Simulation summary

In2Al3Sb5 in R3m, No. 160 / HISS / computed energy band gap 1.6 eV